Calculated properties

Task: estimate the PBEsol on HSE06 geometries result for Si on Hf's site in monoclinic HfO2 (P21/c) (charge +1, spin 1/2, about C1 symmetry, nucleus: Hf with 7 O at 2.02 to 2.39 Å, 2.07 Å from the atom with the most spin).
Answer: spin density integrated over the atom's Voronoi cell -0.009 electrons

Q: What does HSE06 hybrid DFT give for the point defect Pt(Si) in silicon-I (charge -1, spin 1/2, about C1 symmetry, nucleus: Si with 4 Si at 2.35 to 2.36 Å, 3.73 Å from the atom with the most spin) (remark: not the lowest state that a search found; the ground state is unsure)?
A: The spin density integrated over the atom's Voronoi cell is 0.034 electrons, the PAW-sphere s spin population of the atom is 0.004 electrons, the net p-electron spin within the atom's projector augmented-wave sphere is 0.010 electrons and the d-projected spin magnetization within the atom's PAW sphere is 0.002 electrons.

Task: estimate the DD-PBE0 on HSE06 geometries result for the point defect V(As) in zinc blende gallium arsenide (F-43m, #216) (charge +2, spin 1/2, about C3v symmetry, nucleus: Ga with 3 As at 2.41 to 2.42 Å, with the most spin, mean of 3 alike) (remark: this charge is never the stable one).
Answer: spin density integrated over the atom's Voronoi cell 0.184 electrons

Task: estimate the PBEsol on HSE06 geometries result for F on C's site in 4H-SiC (P63mc) (4H polytype, charge 0, spin 1/2, on the quasi-cubic site of C, about Cs symmetry, nucleus: Si with 4 C at 1.87 to 1.89 Å, 3.33 Å from the atom with the most spin).
Answer: spin density integrated over the atom's Voronoi cell 0.019 electrons

Q: What does HSE06 hybrid DFT give for a vacancy of Si in Si2N2O (Cmc21) (charge +1, spin 1/2, about C1 symmetry, nucleus: Si with 1 O at 1.64 Å and 3 N at 1.70 to 1.72 Å, 1.64 Å from the atom with the most spin) (remark: the state is in doubt)?
A: The spin density integrated over the atom's Voronoi cell is -0.016 electrons, the PAW-sphere s spin population of the atom is -0.005 electrons, the net p-electron spin within the atom's projector augmented-wave sphere is -0.013 electrons and the d-projected spin magnetization within the atom's PAW sphere is 0.001 electrons.

Task: estimate the r2SCAN on HSE06 geometries result for the point defect Hf(Si) in β-silicon nitride (P6_3/m, #176) (charge -1, spin 1/2, about Cs symmetry, nucleus: Si with 4 N at 1.72 to 1.74 Å, 4.6 Å from the atom with the most spin).
Answer: spin density integrated over the atom's Voronoi cell 0.021 electrons

Q: What does r2SCAN on HSE06 geometries give for Pt on Ga's site in wurtzite GaN (P63mc) (charge 0, spin 3/2, about C3v symmetry, nucleus: Pt with 4 N at 2.09 to 2.10 Å, part of the defect and with the most spin)?
A: The spin density integrated over the atom's Voronoi cell is 1.493 electrons.

Q: What does PBEsol on HSE06 geometries give for the (B(Si)–P(Si)) defect complex in quartz (silica) (P3_221, #154) (charge +1, spin 1/2, about C1 symmetry, nucleus: P with 4 O at 1.51 to 1.54 Å, part of the defect, 3.87 Å from the atom with the most spin)?
A: The spin density integrated over the atom's Voronoi cell is 0.000 electrons.

Q: What does r2SCAN on HSE06 geometries give for the (V(Ge)–V(Si)) defect complex in zinc blende SiGe (an ordered alloy, charge -3, spin 1/2, about C1 symmetry, nucleus: Si with 3 Ge at 2.41 to 2.51 Å, 5.55 Å from the atom with the most spin) (remark: sensitive to the k-mesh)?
A: The spin density integrated over the atom's Voronoi cell is -0.009 electrons.